r2SCAN run on monoclinic Ra₂CaPaO₆ in No. 12 finished: Pa local moment = 0.06 μB
r2SCAN run on rhombohedral Cs₂KNpF₆ in No. 166 finished: Np local moment = 3.41 μB
r2SCAN run on orthorhombic YMn₆Co₆ in No. 71 finished: Y local moment = -0.18 μB
r2SCAN+rVV10 run on rhombohedral Ba₃MnPuS₆ in No. 167 finished: Mn local moment = 4.14 μB, Pu local moment = 4.26 μB
r2SCAN run on rhombohedral Ba₆Tc₂ON₆ in No. 148 finished: Ba local moment = 0.03 μB, Tc local moment = 0.18 μB, O local moment = 0.03 μB
r2SCAN run on hexagonal MnNiGe in No. 189 finished: Mn local moment = 3.64 μB, Ni local moment = 0.04 μB [measured: MnNiGe (TiNiSi type, Pnma): ordered moment 2.75 μB (for Mn)]
r2SCAN run on monoclinic VNi₂Pd₆ in No. 12 finished: V local moment = -1.35 μB, Ni local moment = 0.84 μB
r2SCAN run on tetragonal Ti₂CrCo in No. 123 finished: Ti local moment = -0.50 μB, Cr local moment = 1.63 μB, Co local moment = 1.11 μB